- interstitial H near the interface of pseudomorphic Al0.25Ga0.75N on GaN(0001), 5.3 Å into the GaN from interface 1, the Ga face, (0001), of GaN against Al0.25Ga0.75N, bonded to 1 N at charge +1, bonded to 3 Ga at charge -1: HSE06 (remark: one site in one model; this method missed its lab check) isotropic H-1 hyperfine coupling of the atom with the most spin (charge state 0) 1198.4 MHz
- complex of one oxygen vacancy and 2 hydrogen atoms near the a-Al2O3/a-InGaZn4O7 interface, a-Al2O3 side of interface 1, d = 0.2 Å: HSE06 (remark: one site in one model; this method missed its lab check) isotropic H-1 hyperfine coupling of the atom with the most spin (charge state +1) 822.9 MHz
- interstitial H near the interface of amorphous HfO2 on amorphous InGaZnO4, 0.3 Å into the amorphous HfO2 from interface 1, bonded to 1 O at charge +1, bonded to 1 In + 1 Zn at charge -1: HSE06 (remark: one site in one model; this method missed its lab check) isotropic H-1 hyperfine coupling of the atom with the most spin (charge state 0) 1184.5 MHz
- an O vacancy with added 2 H near the interface of amorphous Al2O3 on amorphous In3GaZn2O8, 5.2 Å into the amorphous Al2O3 from interface 1: HSE06 (remark: one site in one model; this method missed its lab check) isotropic H-1 hyperfine coupling of the atom with the most spin (charge state +1) 1388.9 MHz